Simulation summary

Calculations on a Zn atom (bonded to 4 O; 3.99 Å from the defect) at an O vacancy holding two H (charge 0; as two H on metals; the missing O was bonded to 1 In, 1 Ga and 2 Zn; nearest metals Ga at 1.9 Å, Zn at 2.1 Å, Zn at 3.1 Å, In at 3.3 Å and In at 3.4 Å) in a-InGaZnO4 cooled at a rate of 270 × 10¹² K/s with r²SCAN (remark: not checked against measurements; a learned potential made the glass; includes a lasting rearrangement of the glass; with the core hole its sign may differ) yield a Zn 1s binding energy shift without final-state effects, relative to the Zn average in the defect-free film of -0.07 eV and an initial-state chemical shift of the Zn 1s XPS binding energy from the same atom's defect-free value of 0.04 eV.